According to r2SCAN molecular dynamics, the recoil ejection of MoBr from the surface of initially clean Mo(110) surface with Br at a coverage of 4.8 × 10¹⁴ cm⁻² (kick along the outward normal to the group MoBr as a whole with ligands that it shared with its neighbours, which has 10 Mo-Mo and 2 Br-Mo bonds to the surface and whose Mo lies 2.13 Å below the highest atom, 0.84 nm² cell at 0 K, one trajectory after a recoil of 9.63 eV) has a Δz(MoBr, t = 16.52 fs) of 0.520 Å, a Δz(MoBr, t = 34.82 fs) of 1.05 Å, a Δz(MoBr, t = 55.21 fs) of 1.57 Å, a Δz(MoBr, t = 74.14 fs) of 2.00 Å, a Δz(MoBr, t = 103.08 fs) of 2.56 Å and a Δz(MoBr, t = 132.84 fs) of 3.04 Å.

At the r2SCAN+rVV10 level, layered hexagonal (held flat) AlN with Y on 33.3% of the cation sites (clamped to the wurtzite phase's (0001) plane at -3% biaxial strain, one quasi-random Al32Y16N48 cell) (remark: not checked against measurements) shows a unit-cell dimension a of 3.245 Å and a unit-cell parameter c of 5.703 Å.

At the r²SCAN level, wurtzite Al0.67Sc0.33N with Zn on 8.33% of the cation sites and Si on 8.33% of the cation sites (stress-free, one quasi-random Al24Sc16Si4Zn4N48 cell, uniform polarization reversal through the layered hexagonal structure) (remark: the same calculation in r2SCAN+rVV10 missed its lab check; real films switch at far lower fields) shows an E_c,int from the path's maximum slope, forward direction of 14.9 MV/cm and an intrinsic switching field from the maximum slope of the energy path, backward of 14.6 MV/cm.

According to GGA-PBEsol, a perfect crystal of hcp Ru (pulled normal to (10-13) at 0 K with the lateral lattice held and no shear, in its smallest cell, which allows no slip, tension positive) has a normal stress at 0% strain of -0.4 GPa, a normal stress at 3% strain of 17.3 GPa, a normal stress at 6% strain of 30.4 GPa, a normal stress at 9% strain of 39.4 GPa, a normal stress at 12% strain of 42.8 GPa and a normal stress at 12.75% strain of 42.4 GPa.

At the r²SCAN level, an O atom (of a hydroxyl; neighbours Ga at 1.88 Å (which has 4 O), In at 2.21 Å (6 O); H at 1.000 Å; 1.0 Å from the defect) at interstitial H (charge +1; as a hydroxyl; nearest metals Ga at 2.3 Å, In at 2.6 Å, Ga at 2.8 Å, Ga at 2.8 Å and Ga at 2.9 Å) in a-In–Ga–Zn–O with cation ratio In:Ga:Zn = 1:2:1 (remark: not checked against measurements; a learned potential made the glass; without the cell's charged background, about 0.2 eV higher per unit of positive charge; with the core hole its sign may differ) shows an initial-state contribution to the O 1s binding energy shift from the average over O atoms in the defect-free film of 1.04 eV and a change in the atom's initial-state O 1s binding energy on introducing the defect of 1.47 eV.

According to RPBE at r2SCAN's lattice, the F_{O}-Si_{Hf} associate in HZO in No. 7 (polar orthorhombic phase, Hf and Zr in alternate (001) planes, charge +1, at a 3-fold site of O, C1 symmetry) has an interatomic distance d_Si–O from the defect Si, averaged over 3 adjacent O atoms of 1.637 Å and a F–Hf bond length at the defect of 2.079 Å.

At the r²SCAN level, Sn on N's site in Ta4N5 in I4/m (the lowest of the inequivalent sites) shows a Bader charge on Sn of 1.17 e, a Sn magnetic moment of 0 Bohr magnetons, a relaxation volume of 8.6 Å3, a shortest Sn-N interatomic distance of 2.23 Å and a shortest Sn-Ta interatomic distance of 2.77 Å.

According to optB88-vdW//rev-vdW-DF2, the reaction Rh(acac)(CO)2* + H* → Rh(CO)2* + Hacac* on Rh(100) (Hacac: acetylacetone (enol), acac: acetylacetonate) (remark: the same calculation in rev-vdW-DF2 missed its lab check; DFT didn't follow the whole path) has an E_TS − E_IS, with the reactants adsorbed separately as the initial state of 1.53 eV.

At the transition-state theory on HSE06-D3(BJ)//r2SCAN+rVV10 with a ωB97M-V cluster correction level, the etch step (*Ge)(*GeH)2Ge(NH2) + HCl(g) → (*Ge)(*GeH)GeCl(NH2) + *GeH2 (HCl breaking the Ge-Ge chain bond) on (110) surface of germanium with every outermost atom terminated by a single hydrogen atom (1.36 nm² cell) (remark: r2SCAN+rVV10 missed its lab check on barriers; a higher saddle may lie on the way) shows a log10 reaction rate (s⁻¹ per free site, from gas, 1 Torr, 25 °C) of -23.1, a log10 reaction rate (s⁻¹ per free site, from gas, 1 Torr, 250 °C) of -12.0 and a log10 reaction rate (s⁻¹ per free site, from gas, 1 Torr, 600 °C) of -6.0.

According to rev-vdW-DF2, the band of the Si-O stretch of O bonded to Hf and Si (mixed with the Hf-O stretch of O bonded to Hf and Si; one mode per cell) at the reacting site after the step O-H* + HfCl4 → O-HfCl3* + HCl on β-Si3N4(0001) with 6.0 OH and 6.0 NH per nm² (1.5 nm² cell) (remark: such values missed their lab check in r2SCAN+rVV10; the product may have lower forms) has a harmonic vibrational frequency of 979 cm-1.

According to HSE, the Ca_{Y}-N_{O} associate in cubic yttrium(III) oxide in No. 206 (charge +2, spin 1, on the Y site with 6 O at a mean 2.28 Å, about C1 symmetry, nucleus: Y with 6 O at 2.16 to 2.63 Å, 3.4 Å from the atom with the most spin) (remark: the isotropic part lacks core polarization) has a ⁸⁹Y hyperfine A-tensor eigenvalue of smallest magnitude of -1.77 MHz, an yttrium-89 principal hyperfine coupling of intermediate magnitude of -1.78 MHz and a ⁸⁹Y principal hyperfine coupling constant (largest in magnitude) of -3.51 MHz.

At the LAK on r2SCAN geometries level, an In atom (bonded to 6 O; to 5 O without the defect; 3.68 Å from the defect) at an O vacancy with one H 3.9 Å away (charge -1; as H on metal; the missing O was bonded to 1 In and 3 Zn; the metals nearest to the vacant site are In at 1.7 Å, Zn at 1.8 Å, In at 2.4 Å, In at 2.5 Å and Zn at 3.2 Å) in amorphous indium zinc oxide with an atomic In:Zn ratio of 1:2 (remark: such values missed their lab check, which had only other elements; a learned potential made the glass; it may ionize in a larger cell; metals trap two of the electrons, and in HSE06 such forms are almost never as stable as charge +1; includes a lasting rearrangement of the glass) shows a C_Q (e²qQ/h) of ¹¹⁵In of -220 MHz.

According to HSE, the Cd_{Ga}-F_{i} associate in gallium(III) nitride (charge -1, spin 1/2, about C1 symmetry, nucleus: F with 3 Ga at 1.99 to 2.17 Å, 1 N at 2.24 Å and 1 Cd at 2.37 Å, part of the defect, 2.24 Å from the atom with the most spin) has a local spin population from Voronoi analysis of 0.044 electrons, a s-projected spin magnetization within the atom's PAW sphere of 0.001 electrons and a p-projected spin magnetization within the atom's PAW sphere of 0.042 electrons.

At the r2SCAN + T-matrix and Boltzmann transport level, Pd_{Al} in aluminum nitride (charge -3, no free-carrier scattering, 1e20 defects/cm³, 300 K, relaxation-time approximation) (remark: this method missed its lab check on dopants that give free carriers; the defect's scattering is probably a little low) shows a phonon frequency at 50% thermal conductivity accumulation of 5.0 THz and a phonon mean free path Λ corresponding to a normalized cumulative thermal conductivity of 50% of 74 nm.

At the GGA-PBEsol level, Ru at the coincidence interface of Ir(111) with bcc Ta(110) (one solute atom per 0.77 nm², matched at 6:5 surface cells, rotated by 19.5°, Ta strained by 0.8% and -1.3%) (remark: the same calculation in r2SCAN missed its lab check; an idealized interface, with no sites tried inside the Ta; the conductor would break within itself first) shows a Rice-Wang change in work of separation per solute atom, solute on the Ta fracture surface (negative if embrittling) of 0.25 eV.

At the PBEsol on r2SCAN+rVV10 geometries level, a short-circuited Re(0001)/ZrO2(111)/Re(0001) capacitor with a polar Pca2_1 film (6 cation planes thick, hcp Re strained to fit the film, abrupt single-domain model, polarization counted from cubic fluorite) (remark: not checked against measurements) shows an out-of-plane electric field in the film (negative when opposite to the polarization) of -1.2 MV/cm.

According to HSE06 on r2SCAN geometries, P substituting for As at an undissociated screw dislocation in gallium(III) arsenide in No. 216 (Burgers vector 1/2⟨110⟩, line along ⟨110⟩, core structure: glide set, reconstructed with a double period, one defect per 16.0 Å of line) (remark: the same calculation in r2SCAN missed its lab check in Si) has a defect–dislocation binding energy for q = 0, positive for attraction of 0.05 eV.

According to binary-encounter-Bethe (BEB) theory on G0W0 levels//ωB97X-D3(BJ), gaseous GeMe3(SMe) (name: (methanethiolato)trimethylgermane) (remark: not checked against measurements) has a total electron impact ionisation cross-section at 10 eV of 0.313 Å², a total electron impact ionisation cross-section at 12 eV of 1.36 Å², a total electron impact ionisation cross-section at 15 eV of 3.64 Å², a total electron impact ionisation cross-section at 20 eV of 8.69 Å², a total electron impact ionisation cross-section at 30 eV of 15.5 Å² and a total electron impact ionisation cross-section at 50 eV of 20.3 Å².

According to HSE, extra O atom at an interstitial site near the amorphous HfO2/amorphous InGaZnO4 interface (5.9 Å into the amorphous InGaZnO4 from interface 2, bonded to 1 In + 1 O + 1 Zn at charge 0, bonded to 1 Ga + 1 In + 1 Zn at charge -2) (remark: one site in one model; the glass itself may hold the carrier; its depth differs with its charge; this method missed its lab check; includes rebonding) has a ΔQ (0/-2) of 18.9 amu^½ Å.

According to r2SCAN on HSE06 geometries, Ga on Si's site next to Ge on Si's site in alpha-quartz SiO2 in P3221 (charge 0, spin 1/2, about C1 symmetry, nucleus: Ga with 4 O at 1.75 to 2.01 Å, part of the defect, 2.01 Å from the atom with the most spin) (remark: HSE06, which gave the structure, may spread the hole too far) has a nuclear quadrupole coupling constant (NQCC) of gallium-69 of 61.6 MHz and a local spin population from Voronoi analysis of -0.010 electrons.

At the PBEsol ΔSCF on r2SCAN+rVV10 geometries level, an F atom (bonded to Ta, and to Hf of the surface; F-Ta 2.11 Å, F-surface Hf 2.18 Å) of intact adsorbed TaF5 on amorphous HfO2 with a surface OH density of 6.7 nm⁻² (coverage 0.84 per nm²) (remark: its lab check passed, but had no case like this; one small patch, and a learned potential made the glass) shows a binding energy E_b of the fluorine 1s level with respect to the vacuum level of the surface without adsorbates (calibrated to one measured line) of 689.73 eV.

According to r²SCAN, a Ga atom (bonded to 4 O; 3.77 Å from the defect) at an O vacancy with one H 2.2 Å away (charge -1; as H on metal; the missing O was bonded to 2 Ga and 1 Zn; the metals nearest to the vacant site are Ga at 1.6 Å, Zn at 1.7 Å, Ga at 2.7 Å, Zn at 3.1 Å and Zn at 3.2 Å) in a-In–Ga–Zn–O with cation ratio In:Ga:Zn = 1:1:2 (remark: not checked against measurements; a learned potential made the glass; metals trap two of the electrons, and in HSE06 such forms are almost never as stable as charge +1; includes a lasting rearrangement of the glass; without the cell's charged background, about 0.2 eV higher per unit of positive charge; with the core hole its sign may differ) has an initial-state contribution to the Ga 1s binding energy shift from the average over Ga atoms in the defect-free film of -0.14 eV and a change in the atom's initial-state Ga 1s binding energy on introducing the defect of -0.07 eV.

At the r2SCAN+rVV10 level, a top Ag atom (originally bonded to 4 Cl) carrying 1 py (py = pyridine) on AgCl(100) (1.81 nm² cell) (remark: the whole slab distorted, so it may not be the real surface) shows a Bader charge on Ag of 0.60 e, a total ligand charge from Bader analysis of 0.12 e, an outward shift of the Ag atom of 0.10 Å, a shortest bond length between the Ag atom and the surface of 2.52 Å and a number of bonds anchoring the silver atom to the surface that remain of 1.

According to HSE, the P_{Si}-V_{O} associate in zircon-type ZrSiO4 (charge 0, spin 1/2, about Cs symmetry, nucleus: P with 3 O at 1.60 to 1.63 Å, part of the defect, 3.08 Å from the atom with the most spin) (remark: the isotropic part lacks core polarization) has an isotropic ³¹P hyperfine coupling constant of 945 MHz and a ³¹P anisotropic hyperfine coupling constant b (A∥ = a + 2b) of 22.6 MHz.